According to r²SCAN, Sr₂Zn₂As₃ in C2/m has a crystallographic density Dx of 5.25 g/cc, a decomposition energy (negative if stable) of -2 meV/atom and a cohesive energy of 3.12 eV/atom. According to r2SCAN+rVV10, wurtzite cadmium telluride has a crystallographic density Dx of 5.75 g/cc, a decomposition energy (negative if stable) of -289 meV/atom and a cohesive energy of 2.41 eV/atom. In the lab, CdTe (P63mc) shows a density of 5.9 g/cm³ (wurtzite, 300 K). In the lab, CdTe (F-43m) shows a cohesive energy of 2.2 eV per atom. At the r2SCAN+U level, MgMnTiO₄ in P4₃22 shows a crystallographic density Dx of 4.02 g/cc and a decomposition energy (negative if stable) of 40 meV/atom. According to r²SCAN, MnBO₃ in C2/c has a crystallographic density Dx of 4.17 g/cc, a decomposition energy (negative if stable) of 8 meV/atom and a cohesive energy of 5.91 eV/atom. At the r²SCAN level, Al₂PN in I4̄2d shows a crystallographic density Dx of 2.80 g/cc and a cohesive energy of 4.83 eV/atom. According to r²SCAN, SrLaMgRuO₆ in Pc has a crystallographic density Dx of 6.07 g/cc, a decomposition energy (negative if stable) of -21 meV/atom and a cohesive energy of 5.77 eV/atom. According to r²SCAN, A15 Ti₃Au has a crystallographic density Dx of 8.59 g/cc, a decomposition energy (negative if stable) of -112 meV/atom, a cohesive energy of 4.76 eV/atom and a total DOS at the Fermi energy of 0.85 per eV per atom. According to r²SCAN, Ti₅Al₂Sn in Fmmm has a crystallographic density Dx of 4.90 g/cc, a decomposition energy (negative if stable) of 24 meV/atom, a cohesive energy of 4.60 eV/atom and a total DOS at the Fermi energy of 0.78 per eV per atom. According to PBEsol, YAu₂Si₂ in I4/mmm has a crystallographic density Dx of 9.94 g/cc, a decomposition energy (negative if stable) of -21 meV/atom and a total DOS at the Fermi energy of 0.24 per eV per atom. According to r²SCAN, Mn₅FeCo₄ in P4/mmm has a crystallographic density Dx of 7.92 g/cc, a decomposition energy (negative if stable) of 166 meV/atom, a cohesive energy of 4.03 eV/atom and a total DOS at the Fermi energy of 0.65 per eV per atom. At the r²SCAN level, TaFeP in Pnma shows a crystallographic density Dx of 11.94 g/cc, a decomposition energy (negative if stable) of -46 meV/atom, a cohesive energy of 6.05 eV/atom and a total DOS at the Fermi energy of 0.23 per eV per atom. According to r²SCAN, ordered BeTe₀.₆Se₀.₄ in I4̄m2 has a crystallographic density Dx of 4.75 g/cc, a decomposition energy (negative if stable) of 34 meV/atom and a cohesive energy of 3.71 eV/atom.